Simulation summary

We ran DFT-HSE06 on Mg_Hf in the TiN(001)–m-HfO2(010)–TiN(001) capacitor stack (3.2 Å from the electrode's outer plane at interface 1, in the monoclinic HfO2, at a site bonded to 7 O, 9.4×10¹³ per cm²) (remark: one site in one model; only its sign was checked against measurements) and found that its electron Schottky barrier shift (positive if the effective work function rises) is 0.44 eV.